According to PBE+D3(BJ), a neutral indium vacancy defect in a sheet of Bi1 In1 Se3 (20-atom host supercell) (remark: doubtful) has a total spin magnetic moment of the cell of 1.011 μ_B. According to PW91, C substituting for N (site 2 of 2) in β-Si3N4 (P63/m) (6.25% C) has a total spin magnetic moment of the cell of 0.999 μ_B and a largest local magnetic moment (spin contribution) of 0.343 μ_B.